DFT results

formula, system, method, remark, result
amorphous SiO2 with 4.1 OH per 100 Å² of surface, "trichloro(propyl)silane adsorbed, supercell area of 1.45 nm²", transition-state theory on rev-vdW-DF2//r2SCAN+rVV10, not checked against measurements; one patch of a glass that a learned potential made; the slab has a lower form, Arrhenius activation energy of molecular desorption (250 °C) 0.67 eV; log10 of the rate constant of molecular desorption in s⁻¹ (150 °C) 9.7; log10 of the rate constant of molecular desorption in s⁻¹ (250 °C) 11.2; log10 of the rate constant of molecular desorption in s⁻¹ (350 °C) 12.2; log10 of the rate constant of molecular desorption in s⁻¹ (450 °C) 12.9
"amorphous Si3N4 film surface with NH2 and NH site densities of 4.3 and 4.3 nm⁻², respectively", "HfCl4 adsorbed on a full inhibitor layer of dichlorodimethylsilane (bound by SiMe2Cl2 + H* → SiC2H6Cl* + HCl; 2.6 per nm²), supercell area of 1.16 nm²", transition-state theory on r2SCAN+rVV10, not checked against measurements; one patch of a glass that a learned potential made; the slab has a lower form; with estimated vibrations, Arrhenius activation energy of molecular desorption (250 °C) 0.70 eV; log10 of the prefactor of molecular desorption in s⁻¹ (250 °C) 19.5; log10 of the rate constant of molecular desorption in s⁻¹ (150 °C) 11.2; log10 of the rate constant of molecular desorption in s⁻¹ (250 °C) 12.8